Calculated properties

[DD-r²SCAN] rutile titanium(IV) oxide [P4_2/mnm], ruthenium-on-titanium substitution, total magnetic moment 1 μB for q = +3 and 2 μB for q = +2 (remark: depends on the cell's size; such values missed their lab check): energy of the effective phonon mode at charge +3, 1D configuration coordinate for the +3/+2 transition = 33 meV, Franck–Condon relaxation energy in charge state +2 after a vertical transition from charge state +3 = 0.77 eV, Huang-Rhys parameter for charge state +2, from the relaxed geometry of charge state +3 = 17, energy of the effective phonon mode at charge +2, 1D configuration coordinate for the +3/+2 transition = 36 meV, emission FWHM at 0 K for electron capture in charge state +3 = 0.46 eV
[r²SCAN] alpha-aluminum(III) oxide, lanthanum-on-aluminum substitution, total magnetic moment 1 μB for q = +1 and 0 μB for q = 0 (remark: such values missed their lab check): energy of the effective phonon mode at charge +1, 1D configuration coordinate for the +1/0 transition = 39 meV, Franck–Condon relaxation energy in charge state 0 after a vertical transition from charge state +1 = 0.72 eV, Huang-Rhys parameter for charge state 0, from the relaxed geometry of charge state +1 = 11, energy of the effective phonon mode at charge 0, 1D configuration coordinate for the +1/0 transition = 46 meV, emission FWHM at 0 K for electron capture in charge state +1 = 0.58 eV
[r²SCAN] beta-Ga2O3 [C2/m], Zn on Ga's site, on the Ga site with 4 O neighbours at a mean 1.84 Å, net spin 1 μB at charge 0 and 0 μB at charge -1, in a metastable form at charge -1 (remark: such values missed their lab check): energy of the effective phonon mode at charge 0, 1D configuration coordinate for the 0/-1 transition = 38 meV, Franck–Condon relaxation energy in charge state -1 after a vertical transition from charge state 0 = 0.54 eV, Huang-Rhys parameter for charge state -1, from the relaxed geometry of charge state 0 = 9.2, energy of the effective phonon mode at charge -1, 1D configuration coordinate for the 0/-1 transition = 44 meV, emission FWHM at 0 K for electron capture in charge state 0 = 0.44 eV
[DD-r²SCAN] m-hafnium(IV) oxide, complex of an indium-on-hafnium substitution and a lutetium-on-hafnium substitution, spin-polarized, total moment 1 μB at charge state -1 and 0 μB at charge state -2, not the lowest-energy structure but a metastable one at charge state -2 (remark: one charge is never the lowest (negative U); the pair isn't bound at some charges; such values missed their lab check): energy of the effective phonon mode at charge -1, 1D configuration coordinate for the -1/-2 transition = 27 meV, Franck–Condon relaxation energy in charge state -2 after a vertical transition from charge state -1 = 1.34 eV, Huang-Rhys parameter for charge state -2, from the relaxed geometry of charge state -1 = 40, energy of the effective phonon mode at charge -2, 1D configuration coordinate for the -1/-2 transition = 29 meV, emission FWHM at 0 K for electron capture in charge state -1 = 0.54 eV
[r²SCAN] zincblende gallium monoarsenide [F-43m], gold-on-gallium substitution, total magnetic moment 3 μB for q = +1 and 2 μB for q = 0 (remark: the spin is unsure; one charge would lose its carrier to a band; such values missed their lab check): energy of the effective phonon mode at charge +1, 1D configuration coordinate for the +1/0 transition = 10 meV, Franck–Condon relaxation energy in charge state 0 after a vertical transition from charge state +1 = 0.12 eV, Huang-Rhys parameter for charge state 0, from the relaxed geometry of charge state +1 = 9.8, energy of the effective phonon mode at charge 0, 1D configuration coordinate for the +1/0 transition = 11 meV, emission FWHM at 0 K for electron capture in charge state +1 = 0.09 eV
[HISS] c-elemental silicon, complex of a substitutional germanium impurity and an interstitial fluorine atom, spin-polarized, total moment 1 μB at charge state 0 and 0 μB at charge state -1, not the lowest-energy structure but a metastable one at charge state 0 (remark: one charge is never the lowest (negative U); the pair isn't bound at some charges; such values missed their lab check): energy of the effective phonon mode at charge 0, 1D configuration coordinate for the 0/-1 transition = 27 meV, Franck–Condon relaxation energy in charge state -1 after a vertical transition from charge state 0 = 0.36 eV, Huang-Rhys parameter for charge state -1, from the relaxed geometry of charge state 0 = 11, energy of the effective phonon mode at charge -1, 1D configuration coordinate for the 0/-1 transition = 32 meV, emission FWHM at 0 K for electron capture in charge state 0 = 0.24 eV
[r²SCAN] zinc-blende GaSb [F-43m], vacancy of Sb, net spin 1 μB at charge 0 and 0 μB at charge -1 (remark: one charge is never the lowest (negative U); the same atoms are lower as another defect; one vibration describes it poorly; such values missed their lab check): energy of the effective phonon mode at charge 0, 1D configuration coordinate for the 0/-1 transition = 7 meV, Huang-Rhys parameter for charge state -1, from the relaxed geometry of charge state 0 = 44, energy of the effective phonon mode at charge -1, 1D configuration coordinate for the 0/-1 transition = 9 meV
[HSE06] indium gallium zinc oxide [P2/m], complex of a silicon-on-gallium substitution and an indium vacancy defect, ordered-cation cell, In site, coordination number 6 (O), d_avg = 2.19 Å, M = 2 μB (q = 0), M = 1 μB (q = -1) (remark: one charge is never the lowest (negative U); the same atoms are lower as another defect; such values missed their lab check): energy of the effective phonon mode at charge 0, 1D configuration coordinate for the 0/-1 transition = 28 meV, Franck–Condon relaxation energy in charge state -1 after a vertical transition from charge state 0 = 1.20 eV, Huang-Rhys parameter for charge state -1, from the relaxed geometry of charge state 0 = 32, energy of the effective phonon mode at charge -1, 1D configuration coordinate for the 0/-1 transition = 33 meV
[HSE06] quartz (silicon(IV) oxide) [P3_221], complex of a hafnium-on-silicon substitution and an interstitial fluorine atom, spin-polarized, total moment 0 μB at charge state +1 and 1 μB at charge state 0, not the lowest-energy structure but a metastable one at charge state 0 (remark: it has rearranged away from the named sites; the same atoms are lower as another defect; one vibration describes it poorly; such values missed their lab check): energy of the effective phonon mode at charge +1, 1D configuration coordinate for the +1/0 transition = 25 meV, Huang-Rhys parameter for charge state 0, from the relaxed geometry of charge state +1 = 240, energy of the effective phonon mode at charge 0, 1D configuration coordinate for the +1/0 transition = 27 meV
[HSE06] rhombohedral lanthanum aluminium oxide [R-3c], magnesium-on-aluminum substitution, total magnetic moment 2 μB for q = +1 and 1 μB for q = 0 (remark: such values missed their lab check): energy of the effective phonon mode at charge +1, 1D configuration coordinate for the +1/0 transition = 26 meV, Franck–Condon relaxation energy in charge state 0 after a vertical transition from charge state +1 = 1.25 eV, Huang-Rhys parameter for charge state 0, from the relaxed geometry of charge state +1 = 32, energy of the effective phonon mode at charge 0, 1D configuration coordinate for the +1/0 transition = 33 meV
[r²SCAN] beta-Si3N4 [P63/m], Al on Si's site next to C on Si's site, net spin 1 μB at charge 0 and 0 μB at charge -1, in a metastable form at charge 0 (remark: such values missed their lab check): energy of the effective phonon mode at charge 0, 1D configuration coordinate for the 0/-1 transition = 52 meV, Franck–Condon relaxation energy in charge state -1 after a vertical transition from charge state 0 = 0.75 eV, Huang-Rhys parameter for charge state -1, from the relaxed geometry of charge state 0 = 9.1, energy of the effective phonon mode at charge -1, 1D configuration coordinate for the 0/-1 transition = 72 meV, emission FWHM at 0 K for electron capture in charge state 0 = 0.64 eV
[DD-r²SCAN] rutile SnO2 [P42/mnm], Sc on Sn's site, net spin 1 μB at charge 0 and 0 μB at charge -1 (remark: such values missed their lab check): energy of the effective phonon mode at charge 0, 1D configuration coordinate for the 0/-1 transition = 28 meV, Franck–Condon relaxation energy in charge state -1 after a vertical transition from charge state 0 = 1.38 eV, Huang-Rhys parameter for charge state -1, from the relaxed geometry of charge state 0 = 37, energy of the effective phonon mode at charge -1, 1D configuration coordinate for the 0/-1 transition = 32 meV, emission FWHM at 0 K for electron capture in charge state 0 = 0.55 eV
[HISS] zircon-type hafnium(IV) silicate, iron-on-hafnium substitution, spin-polarized, total moment 7 μB at charge state +1 and 6 μB at charge state 0, not the lowest-energy structure but a metastable one at charge state +1 (remark: the spin is unsure; such values missed their lab check): energy of the effective phonon mode at charge +1, 1D configuration coordinate for the +1/0 transition = 30 meV, Franck–Condon relaxation energy in charge state 0 after a vertical transition from charge state +1 = 1.54 eV, Huang-Rhys parameter for charge state 0, from the relaxed geometry of charge state +1 = 40, energy of the effective phonon mode at charge 0, 1D configuration coordinate for the +1/0 transition = 33 meV, emission FWHM at 0 K for electron capture in charge state +1 = 0.60 eV
[HSE06] wurtzite gallium mononitride [P6_3mc], complex of a lithium-on-gallium substitution and a magnesium-on-gallium substitution, total magnetic moment 2 μB for q = +1 and 1 μB for q = 0 (remark: the same atoms are lower as another defect; such values missed their lab check): energy of the effective phonon mode at charge +1, 1D configuration coordinate for the +1/0 transition = 38 meV, Franck–Condon relaxation energy in charge state 0 after a vertical transition from charge state +1 = 1.04 eV, Huang-Rhys parameter for charge state 0, from the relaxed geometry of charge state +1 = 23, energy of the effective phonon mode at charge 0, 1D configuration coordinate for the +1/0 transition = 42 meV, emission FWHM at 0 K for electron capture in charge state +1 = 0.51 eV
[HSE06] baddeleyite (zirconium(IV) oxide), yttrium-on-zirconium substitution, spin-polarized, total moment 2 μB at charge state +1 and 1 μB at charge state 0, not the lowest-energy structure but a metastable one at charge state +1 (remark: the same atoms are lower as another defect; such values missed their lab check): energy of the effective phonon mode at charge +1, 1D configuration coordinate for the +1/0 transition = 32 meV, Franck–Condon relaxation energy in charge state 0 after a vertical transition from charge state +1 = 1.21 eV, Huang-Rhys parameter for charge state 0, from the relaxed geometry of charge state +1 = 28, energy of the effective phonon mode at charge 0, 1D configuration coordinate for the +1/0 transition = 37 meV, emission FWHM at 0 K for electron capture in charge state +1 = 0.58 eV